Computed values

Task: estimate the r2SCAN+rVV10 result for the (211) surface of tetragonal Cu3GaTe4 (I-42m, #121).
Answer: surface energy σ 0.58 J m-2

Q: What does r²SCAN give for the (0001) surface of rhombohedral Zr3O (R-3c, #167)?
A: The surface energy σ is 1.94 J m-2.

Task: estimate the r²SCAN result for the (011) surface of orthorhombic NiRuCuZn3 (Amm2, #38) (treated as non-magnetic).
Answer: surface energy σ 1.87 J m-2

Task: estimate the r²SCAN result for the (01-15) surface of rhombohedral Li2Hf2RhPtAlSn (R3m, #160) (remark: may be polar).
Answer: surface energy σ 1.69 J m-2